Computed values

crystal; case; functional; remark; thermodynamically stable charge state for EF at the GaN valence band maximum [e]; favored charge state under n-type-limit conditions, EF = EC of GaN [e]
N_O defect near the interface of SiO2 with the polar faces of GaN; amorphous SiO2 on GaN(0001) (Ga face), interface no. 1, 5.8 Å from the interface into the SiO2, site with 2 Si nearest neighbours; TASK; "one site in one model; shallow levels aren't counted"; 1; -1
O on N's site with added H near the interface of Si3N4 on the polar faces of GaN; Si3N4/GaN interface 1, gallium-polar (0001) orientation of the GaN, 3.9 Å into the GaN; HSE06; "one site in one model; shallow levels aren't counted"; 2; 0.00
O on N's site with added H near the interface of Al2SiO5 on GaN(0001); 4.1 Å into the GaN from interface 1, the Ga face, (0001), of GaN against Al2SiO5; HISS; "one site in one model; shallow levels aren't counted; its depth differs with its charge"; 2; 0.00
nitrogen dangling bond with three Ga neighbours plus an added F atom, near the interface of an Al2O3 on GaN(0001) stack; Al2O3/GaN interface 2, nitrogen-polar (000-1) orientation of the GaN, 1.2 Å into the GaN; r²SCAN; "one site in one model; shallow levels aren't counted; a lower structure may be missing; the passivant doesn't stay bonded at the defect; the defect moves or rebonds away from this site; its depth differs with its charge"; 0.00; -2